Simulation summary

[GFN1-xTB (tight binding)] ordered Sn0.25Si0.25Ge0.5 (P3m1, trigonal), uniaxial [1-100] strain of +1.5% (remark: without LO-TO splitting): top optical phonon = 344 cm⁻¹
[GGA-PBEsol] GeN4SnZn2 (I-4, tetragonal), uniaxial [001] strain of +0.5% (remark: without LO-TO splitting): top optical phonon = 697 cm⁻¹
[PET-OMat-S (machine-learned potential)] AsBi3Ga2In2 (Pmm2, orthorhombic) (remark: without LO-TO splitting): top optical phonon = 187 cm⁻¹
[r²SCAN] CdMgZnSSe2 (Cc), -0.75% uniaxial strain along [010] (remark: without LO-TO splitting): top optical phonon = 343 cm⁻¹